Computed values

With r2SCAN, we obtain for Ge interstitial migration in hexagonal Ta2AlC (space group P63/mmc, #194) (remark: not checked against measurements) a migration barrier within the (001) plane of 0.24 eV, an upper-bound activation energy for migration in three dimensions of 7.47 eV and a solution energy at the highest saddle point, relative to bulk Ge of 2.77 eV. Calculations on Ru diffusion by exchange with a vacancy in hexagonal tantalum nitride (TaN) (space group P-62m, #189) (on the Ta sublattice, in a pair with one Ta vacancy) with optB86b-vdW on r²SCAN geometries (remark: not checked against measurements; activation energies built on it missed their lab check) yield a migration energy along [001] of 3.52 eV, an upper-bound activation energy for migration in three dimensions of 4.68 eV and an energy of the highest solute–vacancy exchange transition state above the lowest-energy solute–vacancy pair of 1.39 eV.